| Compound | Space group | Method | Result |
|---|---|---|---|
| Na3BSe3 | P6_3/m, No. 176 | DFT-HSE06 | ω_max(Γ) in HSE06 without LO-TO splitting 718 cm⁻¹; integrated molar absorption coefficient of the strongest IR line at the HSE06 level 983 km/mol per formula unit; HSE06 total integrated infrared absorption intensity per unit volume 9.04 km/mol per Å³; fraction of the total IR intensity in the strongest line (HSE06) 59 %; HSE06 frequency of the most intense IR mode 718 cm⁻¹ |
| CsPrZnSeS2 | Cmcm | DFT-HSE06 | ω_max(Γ) in HSE06 without LO-TO splitting 301 cm⁻¹; integrated molar absorption coefficient of the strongest IR line at the HSE06 level 538 km/mol per formula unit; HSE06 total integrated infrared absorption intensity per unit volume 8.73 km/mol per Å³; fraction of the total IR intensity in the strongest line (HSE06) 33 %; HSE06 frequency of the most intense IR mode 184 cm⁻¹ |
| Ag2CdGeS4 | I-42m | DFT-HSE06 | ω_max(Γ) in HSE06 without LO-TO splitting 382 cm⁻¹; integrated molar absorption coefficient of the strongest IR line at the HSE06 level 766 km/mol per formula unit; HSE06 total integrated infrared absorption intensity per unit volume 10.69 km/mol per Å³; fraction of the total IR intensity in the strongest line (HSE06) 39 %; HSE06 frequency of the most intense IR mode 365 cm⁻¹ |
| LiGe2Br5 | Imm2 | HSE06+D3 | ω_max(Γ) in HSE06 without LO-TO splitting 271 cm⁻¹; HSE06 Raman efficiency of the most intense line between 150 and 450 cm⁻¹ 2726.8 10⁻⁹ per cm and steradian; HSE06 peak area of the strongest Raman mode in the 150–450 cm⁻¹ region, normalized to the area of the entire spectrum 36 %; total Raman dS/dΩ (HSE06, non-LO modes, 150–450 cm⁻¹) 4464.2 10⁻⁹ per cm and steradian; position of the strongest Raman peak between 150 and 450 cm⁻¹ (HSE06) 161 cm⁻¹ |